Calculated properties

With r2SCAN+D4, we obtain for Ga2Bi2Te5 (space group #164) (temperature: 300) a lattice thermal conductivity along the most conductive direction at 300 K (dispersion-corrected r2SCAN) of 4.2 W/m·K, a lowest principal lattice thermal conductivity at 300 K from the phonon Boltzmann equation with r2SCAN force constants of 0.33 W/m·K, a r2SCAN+rVV10 anisotropy ratio (max/min) of the lattice thermal conductivity at 300 K of 12.6, a directionally averaged lattice thermal conductivity κ_l at 300 K for a monoisotopic composition (Peierls–Boltzmann equation, r2SCAN) of 2.99 W/m·K, an average relative linewidth ⟨Γ/ω⟩ at 300 K from the r2SCAN phonon Boltzmann equation of 1.6 % and a Λ_50 at 300 K (phonon BTE, r2SCAN) of 35.3 nm.
Calculations on K5Te3 (space group #87) with HSE06 yield a theoretical energy gap of 0.85 eV.
With r2SCAN+rVV10, we obtain for Cs2S2O3·H2O (space group #12) (remark: without LO-TO splitting) a highest Γ-point phonon frequency of 3482 cm^-1.
Calculations on Mg2ZnBN3 (space group Pmmm) with r2SCAN+rVV10 yield a formation energy per atom of -0.68 eV/atom.